Nb2AuC in P63/mmc was studied in r2SCAN, where its volume equals 15.0 Å³ per atom.

Within r2SCAN+rVV10, Y8C3I9 in C2/m, no. 12 is found to have a volume of 28.7 Å³ per atom.